Simulation summary

1. AlN, lithium–carbon defect pair (LiAl–CN), charge 0, spin 1/2, about Cs symmetry, nucleus: Al with 3 N at 1.84 to 2.01 Å, 1 C at 1.90 Å and 2 Al at 2.53 Å, 1.9 Å from the atom with the most spin: PBEsol on HSE06 geometries (remark: this charge is never the stable one; the isotropic part lacks core polarization) a_iso(²⁷Al) -27.6 MHz, ²⁷Al anisotropic hyperfine constant b (A∥ = a + 2b) -0.56 MHz